Calculations on Ga$_{2}$AlInAsSb$_{3}$ (Cm, monoclinic) with PBEsol (remark: doubtful) yield an elastic Debye temperature θ$_{D}$ of 251.0 K.
With PBE, we obtain for LiSbTe$_{2}$ (P-3m1, trigonal) an elastic Debye temperature θ$_{D}$ of 197.6 K.
With rigid-ion Morse (force field), we obtain for Ba$_{3}$SrSn$_{4}$O$_{12}$ (P-42m, tetragonal) (remark: doubtful) an elastic Debye temperature θ$_{D}$ of 499.3 K.
Calculations on ScVSi$_{4}$ (F222, orthorhombic) with PBEsol yield an elastic Debye temperature θ$_{D}$ of 686.1 K.
Calculations on ZnSiN$_{2}$ (P2$_{1}$/c, monoclinic) with PET-MAD-S 1.6 (machine-learned potential) yield an elastic Debye temperature θ$_{D}$ of 667.6 K.
With CHGNet 0.3.0 (machine-learned potential), we obtain for SiGeC$_{2}$ (P-4m2, tetragonal) an elastic Debye temperature θ$_{D}$ of 484.7 K.
With PET-MAD-S 1.6 (machine-learned potential), we obtain for LiPSe$_{2}$ (Cc, monoclinic) an elastic Debye temperature θ$_{D}$ of 238.3 K.
Calculations on GaAl$_{2}$N$_{3}$ (Cmc2$_{1}$, orthorhombic) with r2SCAN yield an elastic Debye temperature θ$_{D}$ of 812.7 K.
With PBE, we obtain for BaSrSnTiO$_{6}$ (Pmm2, orthorhombic) an elastic Debye temperature θ$_{D}$ of 509.8 K.
With r2SCAN, we obtain for Ag$_{2}$InGaTe$_{4}$ (I-4, tetragonal) an elastic Debye temperature θ$_{D}$ of 172.4 K.
With MACE-MPA-0 (machine-learned potential), we obtain for CoRu$_{2}$Ni$_{2}$Si$_{10}$ (Imm2, orthorhombic) an elastic Debye temperature θ$_{D}$ of 329.0 K.
Calculations on Ga$_{4}$AlP$_{5}$ (Imm2, orthorhombic) with PET-MAD-S 1.6 (machine-learned potential) yield an elastic Debye temperature θ$_{D}$ of 435.6 K.
Calculations on Ru$_{4}$Cu$_{3}$Ag (R-3m, rhombohedral) with PET-OMAD-S (machine-learned potential) yield an elastic Debye temperature θ$_{D}$ of 371.9 K.
Calculations on Ca$_{3}$Ag$_{3}$AsP$_{2}$ (P-62m, hexagonal) with PET-MAD-S 1.6 (machine-learned potential) yield an elastic Debye temperature θ$_{D}$ of 340.9 K.
Calculations on CaZrO3 (Imma) with SevenNet-l3i5 (machine-learned potential) yield an elastic Debye temperature θ$_{D}$ of 594.7 K.
Calculations on Ru$_{2}$HgSi (P4/mmm, tetragonal) with PBE yield an elastic Debye temperature θ$_{D}$ of 355.6 K.